Simulation summary

[HSE06 on r2SCAN geometries] a-InGaZnO4 (cooling rate 270 K/ps), Ga atom (bonded to 4 O; 2.74 Å from the defect) at an O vacancy holding one H (charge +1; as H on metal; the missing O was bonded to 2 In and 2 Zn; nearest metals Zn at 1.8 Å, Zn at 1.8 Å, In at 2.6 Å, In at 2.7 Å and Ga at 2.8 Å) (remark: such values missed their lab check; a learned potential made the glass): quadrupole coupling C_Q of ⁷¹Ga = -12.3 MHz
[HSE06 on r2SCAN geometries] Ga2O3 in the amorphous phase, Ga atom (bonded to 6 O at 1.89 to 2.23 Å), sample 2, generated by quenching, no defect introduced (remark: such values missed their lab check; a learned potential made the glass): quadrupole coupling C_Q of ⁷¹Ga = 17.6 MHz